{"compound": "hexagonal Li3Sb", "space_group": "P6_3/mmc", "system": "neutral V_Li center (9-fold site), under +2.4% of biaxial strain in the (0001) plane, 24-atom cell, Sb-rich", "method": "PET-OMat-S+D3(BJ) (machine-learned potential)", "formation energy [eV]": 0.89}
{"compound": "Pt3S2Te3Se", "system": "two-dimensional crystal", "method": "DFT (r2SCAN)", "remark": "doubtful", "ionization energy [eV]": 5.16}
{"compound": "MoHf4Ge3", "space_group": "C2/c", "method": "HISS", "density of states within about 0.4 eV of the Fermi level [states/eV per atom]": 0.331}
{"compound": "ZrTi3Au4", "space_group": "P4mm", "system": "Hf substituting for Zr, 1 in 4", "method": "SevenNet-l3i5 (machine-learned potential)", "substitution energy [eV]": -0.02}
{"compound": "Ag3AsSe4", "space_group": "Pmn21", "system": "(100) surface, 8.0 Å film", "method": "DFT-PBEsol", "electron affinity [eV]": 4.03}
{"compound": "InGa2Al2P5", "space_group": "I-4m2", "method": "hybrid DFT (HSE06)", "formation energy [eV/atom]": -0.55}
{"compound": "Sr4Ca6Pd3Ir", "space_group": "P1", "method": "PET-MAD-S 1.6 (machine-learned potential)", "formation energy [eV/atom]": -0.40}
{"compound": "Ga3AuCa4", "space_group": "Pmm2", "system": "Pt_Au center, 1 in 4", "method": "DFT-PBEsol", "substitution energy [eV]": -0.42}
{"compound": "In2Au4Pd", "space_group": "Cmmm", "method": "DFT (r2SCAN)", "lattice constant a [Å]": 7.739, "lattice constant b [Å]": 8.674, "lattice constant c [Å]": 4.031}
{"compound": "AgPd6Pt", "space_group": "P4/mmm", "system": "Fe_Pt center, 1 in 4", "method": "DFT (r2SCAN)", "remark": "doubtful: the cells may be in different spin or electronic states, so their differences needn't come from the stated change", "substitution energy [eV]": -1.09}
{"compound": "Sn4ZnCo2", "space_group": "R-3m", "system": "(10-11) surface plane, 3.6 Å film", "method": "DFT-PBEsol", "surface energy [J/m2]": 0.96}
{"compound": "TaH2", "space_group": "Fm-3m", "system": "(1 1 1) surface plane, 20.8 Å film", "method": "DFT-PBEsol", "calculated band gap [eV]": 0.00}